First-principles data

Ti migration by the interstitial mechanism in YOF [R-3m] (rhombohedral, charge +2, unpaired electrons: 2) was studied in DFT (r2SCAN) (remark: 1 of the search's elastic bands or relaxations gave no result, which could hide a lower path; r2SCAN's barrier changed by +0.44 eV from the smaller supercell to the larger, so it may not be converged in the cell's size; In r2SCAN the search met a form with two or more host atoms on other elements' sites, 3.8 eV under the path's top), where its migration energy barrier E_m parallel to the (0 0 1) plane equals 4.56 eV and its three-dimensional diffusion barrier (upper limit) equals 4.64 eV.
HfZrO₄(001) surface [P4̄m2, #115] (O termination above Zr, from the bulk band edges) was studied in DFT (r2SCAN), where its electron affinity χ equals 3.33 eV.
Zn on Sn's site next to interstitial H in rutile SnO2 [P42/mnm] was studied in DFT (r2SCAN), where its binding energy E_b (positive = bound) for Zn_Sn⁻¹ + Hᵢ⁺¹ -> (Zn_Sn–Hᵢ)⁰ equals 1.00 eV and its binding energy E_b (positive = bound) for Zn_Sn⁻² + Hᵢ⁺¹ -> (Zn_Sn–Hᵢ)⁻¹ equals 1.37 eV.
Within r2SCAN+rVV10, antiperovskite Sr₃PbO(100) surface (a half layer of Sr₂O termination above SrPb) is found to have a Sr surface-atom displacement along the outward normal, referenced to the slab center of -0.17 Å and an O surface-atom displacement along the outward normal, referenced to the slab center of -0.21 Å.
A pair made of Mg on the Hf site and Lu on the Hf site (Mg_Hf–Lu_Hf) in monoclinic HfO₂ was studied in hybrid DFT (HSE06) (remark: the host may rearrange around Lu_Hf–Mg_Hf(-1)), where its binding energy E_b (positive = bound) for Lu_Hf⁻¹ + Mg_Hf⁰ -> (Lu_Hf–Mg_Hf)⁻¹ equals 0.29 eV.
Within r2SCAN with HSE06 band edges, a native O interstitial (Oᵢ) in Y₃ScO₆ [Cmc2₁, #36] is found to have a ZPL energy for electron capture by the -1 charge state of 3.47 eV, a relaxation energy for electron capture in charge state -1 of 1.58 eV, an average vibrational quantum for electron capture by a centre of charge -1 of 61 meV, a lower bound to the Huang-Rhys S factor for electron capture at a centre in charge state -1 of 25.9, a classical barrier for electron capture by multiphonon emission at a center of charge -1 of 0.57 eV and an emission peak energy for radiative electron capture in charge state -1 of 1.89 eV.
A native N interstitial (Nᵢ) in Hf₂ON₂ [I4/mmm, #139] was studied in r2SCAN with HSE06 band edges (remark: further charges may be stable), where its number of unpaired electrons per defect of charge +3 equals 0.00, its number of unpaired electrons per defect of charge +1 equals 0.00, its number of unpaired electrons per defect of charge 0 equals 1 and its number of unpaired electrons per defect of charge -1 equals 0.00.
An O-site vacancy (V_O) in CsOH·3H₂O [P2₁/c, #14] (on the 4e position, fractional coordinates 0.3, 0.53, 0.11) was studied in hybrid DFT (HSE06) (remark: further charges may be stable), where its (+2/0) charge transition level above the VBM equals 4.07 eV and its (+2/0) charge transition level below the CBM equals 2.44 eV.
Sc₄BBi₂(101) surface [I4/mmm, #139] (Sc termination above ScB) was studied in DFT (r2SCAN), where its vacuum work function equals 3.42 eV.
Coᵢ migration in rock-salt MgO (charge state 0, unpaired electrons: 1) was studied in CCSD(T) embedded in RPA+ (remark: The program warned of embedding_open_shell_cut; this method missed its lab check), where its activation energy for 3D migration equals 0.11 eV.
Within DD-RSH-CAM, N on the O site (N_O) in Cu₂GaAlO₄ [P3̄m1, #164] (Wyckoff position 2d (1/3, 2/3, 0.09)) (remark: further charges may be stable) is found to have a (0/-1) charge transition level above the VBM of 1.92 eV and a (0/-1) charge transition level below the CBM of 1.77 eV.
Within hybrid DFT (HSE06), HgGa₄As₄Se(112̄0) surface [R3m, #160] (HgGa₄As₄Se termination above HgGa₄As₄Se, from the bulk band edges) is found to have an electron affinity χ of 4.35 eV.
A pair made of Sn on the In site and Li on the Zn site (Sn_In–Li_Zn) in InGaZnO₄ [P2/m, #10] (compositionally ordered alloy) was studied in hybrid DFT (HSE06), where its net magnetic moment of the defect with charge +2 equals 2 μ_B, its net magnetic moment of the defect with charge +1 equals 1 μ_B and its net magnetic moment of the defect with charge 0 equals 0 μ_B.
Sc₇Ga₃N₂(110) surface [Cmmm, #65] (a half layer of Ga termination above Sc) was studied in DFT (r2SCAN), where its vacuum work function equals 3.51 eV.
I on the Se site (I_Se) in Mg₂P₂Se₆ [R3̄, #148] (under the most favorable growth conditions for the defect) was studied in r2SCAN+rVV10 with HSE06 band edges, where its defect formation energy with E_F halfway between the VBM and CBM equals 1.95 eV.
A pair made of an O interstitial defect and substitutional C (Oᵢ–C_Ge) in diamond-cubic Ge [Fd3̄m, #227] was studied in hybrid DFT (HSE06) (remark: shallow levels aren't counted), where its only stable charge state equals 0 e.